Calculated properties

Crystal  Space group  System  lab value  Method  Remark  Total magnetic moment per atom [μB per atom]
yttrium holmium nitride YHo3N4  Pm-3m, No. 221  -  -  HSE06+D3(BJ)  -  1.50
manganese nickel zinc germanide Mn2Ni4ZnGe  C2/m, No. 12  +1.2% strain applied along the [001] axis  -  GGA-PBEsol  -  1.00
Fe-Rh-Co compound Fe4RhCo3  P4/mmm, No. 123  -  -  GGA-PBEsol  -  2.18
Hf-V compound HfV  P-6m2, No. 187  P = 10 GPa  -  AM05  -  0.47
FeSi2  Fmmm  on the lattice of FeGe2  -  RPBE  -  0.00
K2NiF4  I4/mmm  +2.4% biaxial strain in the (001) plane  -  PBEsol+U  -  0.29
Ni3SO6  R3, No. 146  -  -  r2SCAN+rVV10  not the ground state  0.60
lead bismuth ruthenium oxide PbBi2RuO6  R32, No. 155  P = 6 GPa  -  mBJ  -  0.20
lanthanum nickel boride LaNi3B  Imma, No. 74  -  -  GGA-PBE  -  0.00
manganese zinc telluride MnZnTe2  Cm, No. 8  -  -  mBJ  -  0.00
β-cobalt  -  fcc (A1) input geometry  saturation moment per atom 1.8 μB (fcc)  r²SCAN  -  1.81
SrFe2Ge2O7  Cmcm  -  -  r²SCAN  -  0.00
Mo-Fe-Al compound MoFe2Al  Fm-3m, No. 225  -  -  revPBE  not the ground state  0.21
bismuth ferrite (BiFeO3)  R3m, No. 160  P = 16 GPa  BiFeO3 (perovskite): saturation moment per atom 0.01 μB (in a saturating field, 5 K, weak ferromagnetism of canted antiferromagnet, epitaxial film, SQUID magnetometry)  LDA+U  -  0.94
Fe2Ba3O5Se  P4/mmm, No. 123  constrained to the Ba3Fe2O5Te lattice  -  GGA-PBEsol  -  0.76
tantalum chromium carbide Ta2CrC3  C2/m, No. 12  -  -  GGA-PBEsol  -  0.30
Mn-Fe-Co-Pt compound MnFe2CoPt8  Pmm2, No. 25  -  -  WC  -  1.21
BiFeSe3  R3m  -  -  RPBE  -  0.58
strontium iron oxide Sr4Fe9O17  C2, No. 5  -  -  PBE+U  -  0.20
W2Ir3Co3  Amm2  -  -  TPSS  -  0.24
V2HgP4O14  P-1, No. 2  -  -  r2SCANh  -  0.19
thallium cobalt hafnium fluoride TlCoHfF7  Cmcm, No. 63  -  -  r²SCAN  -  0.30
GeReS2Se2  P3m1  on the lattice of PdReS2Se2  -  rev-vdW-DF2  -  0.12
iridium molybdenum sulfide IrMoS4  -  ultrathin sheet  -  LDA  -  0.00
ReSSe  P-6m2, No. 187  constrained to the WSSe lattice  -  r2SCAN+rVV10  -  0.20
Rh-Co compound RhCo  R-3m, No. 166  -  -  r²SCAN  -  1.37
nickel tungstate (NiWO4)  P2/c, No. 13  FM state  -  B3LYP  -  0.33
hafnium vanadium oxide HfVO4  Cmmm, No. 65  +0.8% strain applied along the [100] axis  -  GGA-PBEsol  -  0.17
Sr2RuNbO6  I4/m  -1.6% biaxial strain in the (001) plane  -  GGA-PBEsol  -  0.10
Co-Ni compound Co2Ni  Cm, No. 8  -  -  LDA  -  1.32
iron palladium boride Fe7PdB4  Amm2, No. 38  P = 2.5 GPa  -  r²SCAN  -  1.36
Ti-Ta-Co compound TiTaCo6  P4/mmm, No. 123  (100) biaxial strain, ε = +3%  -  GGA-PBE  -  0.56